Relaxed structures from a DFT study of Mg at the Σ9 (114)[1-10] symmetric tilt grain boundary in bcc W

They can include metastable forms and reference structures, such as a clean host or a free molecule. Learned potentials proposed many of the starting structures, and made any amorphous part.

A slab (MgW136), relaxed in r2SCAN with the first 16 atoms held:
137
Lattice="8.9633 0 0 0 9.507 0 0 0 37.62" pbc="T T F"
W 1.118 1.803 18.178
W 5.6 1.803 18.178
W 3.359 6.556 18.178
W 7.84 6.556 18.178
W 3.359 2.422 19.539
W 7.84 2.422 19.539
W 1.118 7.175 19.539
W 5.6 7.175 19.539
W 1.118 4.515 19.801
W 5.6 4.515 19.801
W 3.359 9.269 19.801
W 7.84 9.269 19.801
W 1.118 1.886 20.932
W 5.6 1.886 20.932
W 3.359 6.64 20.932
W 7.84 6.64 20.932
Mg 1.112 4.308 5.372
W 3.343 2.437 6.498
W 7.843 2.437 6.499
W 1.108 7.085 6.502
W 5.589 7.06 6.501
W 3.36 4.946 7.115
W 7.832 4.946 7.116
W 1.113 0.117 7.179
W 5.595 0.125 7.155
W 1.115 2.836 7.797
W 5.595 2.87 7.769
W 3.36 7.61 7.79
W 7.829 7.61 7.79
W 3.366 0.749 8.506
W 7.826 0.75 8.505
W 1.113 5.51 8.512
W 5.595 5.513 8.533
W 3.359 3.427 9.325
W 7.834 3.427 9.326
W 1.115 8.184 9.316
W 5.597 8.178 9.314
W 1.114 1.302 10.063
W 5.596 1.302 10.05
W 3.356 6.055 10.055
W 7.836 6.054 10.056
W 1.115 3.928 10.798
W 5.596 3.928 10.797
W 3.358 8.69 10.796
W 7.836 8.69 10.796
W 3.356 1.811 11.528
W 7.837 1.811 11.529
W 1.115 6.56 11.536
W 5.596 6.561 11.538
W 3.356 4.455 12.293
W 7.838 4.455 12.294
W 1.115 9.208 12.289
W 5.597 9.21 12.287
W 1.116 2.347 13.043
W 5.598 2.347 13.043
W 3.357 7.099 13.045
W 7.838 7.1 13.045
W 3.357 0.232 13.774
W 7.839 0.232 13.774
W 1.117 4.985 13.775
W 5.598 4.985 13.775
W 3.357 2.865 14.519
W 7.839 2.864 14.519
W 1.116 7.618 14.522
W 5.597 7.619 14.522
W 1.116 0.74 15.263
W 5.598 0.74 15.262
W 3.357 5.494 15.263
W 7.838 5.494 15.263
W 1.116 3.403 16.029
W 5.598 3.402 16.029
W 3.357 8.156 16.029
W 7.838 8.155 16.029
W 3.357 1.267 16.787
W 7.839 1.267 16.788
W 1.116 6.019 16.786
W 5.598 6.019 16.786
W 3.359 3.977 17.467
W 7.84 3.977 17.467
W 1.118 8.731 17.466
W 5.6 8.731 17.466
W 3.359 4.044 21.601
W 7.84 4.044 21.601
W 1.118 8.797 21.601
W 5.6 8.797 21.601
W 3.358 1.349 22.343
W 7.84 1.349 22.344
W 1.117 6.102 22.343
W 5.599 6.102 22.344
W 1.117 3.485 23.084
W 5.599 3.485 23.084
W 3.358 8.238 23.084
W 7.84 8.238 23.084
W 1.118 0.824 23.851
W 5.6 0.824 23.851
W 3.359 5.578 23.85
W 7.841 5.578 23.85
W 3.359 2.948 24.574
W 7.84 2.948 24.574
W 1.118 7.702 24.574
W 5.599 7.702 24.574
W 3.358 0.308 25.32
W 7.839 0.308 25.32
W 1.117 5.061 25.32
W 5.599 5.061 25.32
W 1.116 2.42 26.071
W 5.598 2.42 26.071
W 3.357 7.173 26.071
W 7.839 7.173 26.071
W 3.357 4.537 26.821
W 7.839 4.537 26.821
W 1.117 9.29 26.821
W 5.598 9.29 26.821
W 3.357 1.912 27.556
W 7.838 1.912 27.556
W 1.116 6.666 27.556
W 5.598 6.666 27.556
W 1.117 4.037 28.29
W 5.599 4.037 28.29
W 3.358 8.79 28.29
W 7.839 8.79 28.29
W 1.116 1.366 29.101
W 5.598 1.366 29.101
W 3.357 6.12 29.101
W 7.838 6.12 29.101
W 3.357 3.467 29.841
W 7.839 3.467 29.841
W 1.117 8.22 29.841
W 5.598 8.22 29.841
W 3.355 0.738 30.454
W 7.837 0.738 30.454
W 1.114 5.492 30.454
W 5.596 5.492 30.454
W 1.114 2.981 31.109
W 5.596 2.982 31.109
W 3.355 7.735 31.109
W 7.836 7.735 31.109

A slab (MgW135), relaxed in r2SCAN with the first 16 atoms held:
136
Lattice="8.9633 0 0 0 9.507 0 0 0 37.62" pbc="T T F"
W 1.118 1.803 18.178
W 5.6 1.803 18.178
W 3.359 6.556 18.178
W 7.84 6.556 18.178
W 3.359 2.422 19.539
W 7.84 2.422 19.539
W 1.118 7.175 19.539
W 5.6 7.175 19.539
W 1.118 4.515 19.801
W 5.6 4.515 19.801
W 3.359 9.269 19.801
W 7.84 9.269 19.801
W 1.118 1.886 20.932
W 5.6 1.886 20.932
W 3.359 6.64 20.932
W 7.84 6.64 20.932
W 3.35 2.369 6.505
W 7.832 2.369 6.505
W 1.109 7.122 6.506
W 5.591 7.122 6.506
W 1.112 0.128 7.16
W 5.594 0.128 7.16
W 3.353 4.882 7.16
W 7.835 4.882 7.16
W 1.114 2.858 7.776
W 5.595 2.857 7.776
W 3.355 7.611 7.776
W 7.836 7.611 7.776
W 3.354 0.754 8.511
W 7.836 0.754 8.511
W 1.114 5.508 8.511
W 5.595 5.508 8.511
W 3.356 3.424 9.323
W 7.837 3.424 9.323
W 1.115 8.178 9.323
W 5.596 8.178 9.323
W 1.114 1.3 10.057
W 5.596 1.3 10.057
W 3.355 6.054 10.057
W 7.836 6.054 10.057
W 1.115 3.927 10.799
W 5.596 3.927 10.799
W 3.356 8.681 10.799
W 7.837 8.681 10.799
W 3.355 1.804 11.535
W 7.837 1.804 11.535
W 1.114 6.558 11.535
W 5.596 6.558 11.535
W 3.356 4.452 12.291
W 7.837 4.452 12.291
W 1.115 9.206 12.291
W 5.597 9.206 12.291
W 1.116 2.344 13.045
W 5.598 2.344 13.045
W 3.357 7.097 13.045
W 7.839 7.098 13.045
W 3.357 0.229 13.774
W 7.839 0.229 13.774
W 1.117 4.982 13.774
W 5.598 4.982 13.774
W 3.357 2.862 14.521
W 7.839 2.862 14.521
W 1.116 7.616 14.522
W 5.598 7.616 14.522
W 1.116 0.737 15.263
W 5.597 0.737 15.263
W 3.357 5.491 15.263
W 7.838 5.491 15.263
W 1.116 3.4 16.029
W 5.598 3.4 16.029
W 3.357 8.154 16.03
W 7.838 8.154 16.03
W 3.357 1.265 16.787
W 7.839 1.265 16.787
W 1.116 6.018 16.787
W 5.598 6.018 16.786
W 3.358 3.977 17.466
W 7.841 3.977 17.466
W 1.118 8.731 17.468
W 5.6 8.73 17.467
W 3.359 4.045 21.598
W 7.84 4.045 21.598
W 1.118 8.801 21.597
W 5.599 8.798 21.603
W 3.358 1.351 22.344
W 7.84 1.351 22.344
W 1.117 6.104 22.349
W 5.599 6.102 22.348
W 1.117 3.486 23.085
W 5.598 3.484 23.085
W 3.359 8.24 23.08
W 7.839 8.24 23.08
W 5.599 0.826 23.849
W 3.36 5.578 23.847
W 7.838 5.578 23.847
W 1.118 0.825 23.854
W 7.839 2.95 24.572
W 3.36 2.95 24.572
W 1.117 7.701 24.565
W 5.598 7.704 24.574
W 3.355 0.312 25.323
W 7.842 0.311 25.323
W 1.117 5.057 25.334
W 5.598 5.061 25.326
W 1.117 2.423 26.077
W 5.598 2.421 26.073
W 3.355 7.176 26.064
W 7.841 7.175 26.064
W 3.35 4.535 26.815
W 7.847 4.534 26.815
W 1.117 9.295 26.829
W 5.598 9.29 26.817
W 1.116 6.671 27.543
W 3.359 1.918 27.555
W 7.837 1.918 27.556
W 5.597 6.659 27.554
W 5.599 4.029 28.294
W 3.364 8.783 28.285
W 7.832 8.782 28.283
W 1.115 4.018 28.354
W 1.116 1.327 29.074
W 5.597 1.357 29.104
W 3.351 6.127 29.088
W 7.845 6.128 29.089
W 3.404 3.469 29.818
W 7.791 3.467 29.819
W 1.118 8.203 29.84
W 5.598 8.22 29.827
W 3.345 0.743 30.428
W 7.848 0.741 30.427
W 1.113 5.58 30.402
W 5.596 5.504 30.456
W 5.594 3.014 31.121
W 3.365 7.722 31.102
W 7.829 7.722 31.102
Mg 1.115 2.81 31.465

A slab (MgW135), relaxed in r2SCAN with the first 16 atoms held:
136
Lattice="8.9633 0 0 0 9.507 0 0 0 37.62" pbc="T T F"
W 1.118 1.803 18.178
W 5.6 1.803 18.178
W 3.359 6.556 18.178
W 7.84 6.556 18.178
W 3.359 2.422 19.539
W 7.84 2.422 19.539
W 1.118 7.175 19.539
W 5.6 7.175 19.539
W 1.118 4.515 19.801
W 5.6 4.515 19.801
W 3.359 9.269 19.801
W 7.84 9.269 19.801
W 1.118 1.886 20.932
W 5.6 1.886 20.932
W 3.359 6.64 20.932
W 7.84 6.64 20.932
W 3.363 2.41 6.518
W 7.826 2.409 6.519
W 1.114 6.628 6.515
W 5.594 7.058 6.52
Mg 1.114 0.121 6.723
W 3.352 4.942 7.137
W 7.841 4.944 7.136
W 5.597 0.098 7.169
W 1.113 2.876 7.786
W 5.597 2.877 7.771
W 3.304 7.592 7.779
W 7.889 7.592 7.777
W 3.375 0.777 8.514
W 7.818 0.776 8.516
W 5.597 5.514 8.534
W 1.116 5.455 8.628
W 3.357 3.416 9.337
W 7.838 3.415 9.336
W 1.116 8.17 9.275
W 5.598 8.164 9.298
W 1.115 1.274 10.012
W 5.597 1.291 10.041
W 3.368 6.053 10.059
W 7.826 6.053 10.058
W 1.116 3.909 10.832
W 5.598 3.92 10.803
W 3.351 8.684 10.792
W 7.844 8.684 10.791
W 3.353 1.802 11.535
W 7.842 1.802 11.534
W 1.116 6.565 11.536
W 5.597 6.56 11.543
W 3.357 4.452 12.303
W 7.838 4.451 12.303
W 1.117 9.203 12.281
W 5.598 9.204 12.276
W 1.117 2.336 13.036
W 5.598 2.34 13.039
W 3.359 7.099 13.04
W 7.838 7.098 13.04
W 3.357 0.229 13.775
W 7.84 0.228 13.775
W 1.117 4.979 13.782
W 5.599 4.982 13.775
W 3.36 2.86 14.522
W 7.836 2.86 14.523
W 1.116 7.614 14.517
W 5.599 7.617 14.521
W 1.116 0.736 15.261
W 5.598 0.734 15.26
W 3.359 5.493 15.266
W 7.837 5.492 15.266
W 1.116 3.399 16.027
W 5.598 3.398 16.027
W 3.357 8.153 16.027
W 7.839 8.153 16.027
W 3.358 1.264 16.788
W 7.838 1.264 16.789
W 1.117 6.02 16.787
W 5.598 6.017 16.785
W 3.358 3.977 17.466
W 7.841 3.977 17.465
W 1.118 8.729 17.465
W 5.599 8.73 17.466
W 3.359 4.044 21.601
W 7.84 4.044 21.601
W 1.118 8.797 21.601
W 5.599 8.798 21.601
W 3.358 1.349 22.344
W 7.84 1.349 22.344
W 1.117 6.102 22.343
W 5.599 6.102 22.343
W 1.117 3.485 23.084
W 5.599 3.485 23.084
W 3.358 8.238 23.084
W 7.84 8.238 23.084
W 1.118 0.824 23.85
W 5.6 0.825 23.85
W 3.359 5.578 23.85
W 7.84 5.578 23.85
W 3.358 2.948 24.574
W 7.84 2.948 24.574
W 1.118 7.702 24.574
W 5.599 7.702 24.574
W 3.358 0.308 25.32
W 7.839 0.308 25.32
W 1.117 5.062 25.32
W 5.599 5.062 25.32
W 1.116 2.42 26.071
W 5.598 2.42 26.071
W 3.357 7.173 26.071
W 7.839 7.173 26.071
W 3.357 4.537 26.821
W 7.839 4.537 26.821
W 1.116 9.29 26.821
W 5.598 9.29 26.821
W 3.357 1.912 27.556
W 7.838 1.912 27.556
W 1.116 6.666 27.556
W 5.598 6.666 27.556
W 1.117 4.037 28.29
W 5.598 4.037 28.29
W 3.358 8.79 28.29
W 7.839 8.79 28.29
W 1.116 1.366 29.101
W 5.598 1.366 29.101
W 3.357 6.12 29.101
W 7.838 6.12 29.101
W 3.357 3.467 29.84
W 7.839 3.467 29.84
W 1.117 8.221 29.84
W 5.598 8.22 29.84
W 3.355 0.738 30.454
W 7.837 0.738 30.454
W 1.114 5.492 30.454
W 5.596 5.492 30.454
W 1.114 2.981 31.109
W 5.595 2.981 31.109
W 3.355 7.734 31.109
W 7.836 7.734 31.109
